Calculated properties

* SnNiAg2 (P4/mmm, No. 123): HSE12s calculated bandgap energy 0.00 eV
* MgHfN2 (I41/amd): hybrid DFT (HSE06) calculated bandgap energy 1.80 eV
* SrBaSbI (R3m, No. 160): DFT (LDA) calculated bandgap energy 0.80 eV
* SnPAsO6 (P312, No. 149): hybrid DFT (HSE06) calculated bandgap energy 3.92 eV
* FrAgCu2Se2 (C2/m), +2% biaxial strain in the (010) plane, other dimensions held: DD-PBE0 calculated bandgap energy 3.10 eV
* In2S2Te (Cc, No. 9): DD-RSH-CAM calculated bandgap energy 2.47 eV
* Sn2CdBeP4 (I-4, No. 82): M08-SO calculated bandgap energy 3.39 eV
* Sn3HfS7Se (P3m1, No. 156): mTASK calculated bandgap energy 1.65 eV
* ordered ScSi1.5Ge0.5 (R-3m, No. 166), keeping the Sc2Al3Ge lattice: DFT (r2SCAN) calculated bandgap energy 0.00 eV
* ordered ZnS0.4Te0.6 (I-4m2, No. 119): hybrid DFT (HSE06) calculated bandgap energy 2.14 eV
* Ti3C2N (Immm): DFT-PBEsol (remark: doubtful: it relaxed to a cell whose proportions differ from the given one's by over 8%) calculated bandgap energy 0.00 eV
* RuFrF6 (R-3m, No. 166): r2SCAN+rVV10 calculated bandgap energy 2.11 eV
* LaCuO2 (P63/mmc): PBE0 calculated bandgap energy 4.66 eV
* half-Heusler IrTiAs (F-43m, No. 216), under 8 GPa pressure: hybrid DFT (HSE06) calculated bandgap energy 1.84 eV
* InPO4 (I41/amd, No. 141): hybrid DFT (HSE06) calculated bandgap energy 5.17 eV; vs expt.: InPO4 (orthorhombic, Cmcm): band gap = 4.5 eV
* HgCd3Mg2Te6 (P3m1, No. 156): hybrid DFT (HSE06) calculated bandgap energy 1.28 eV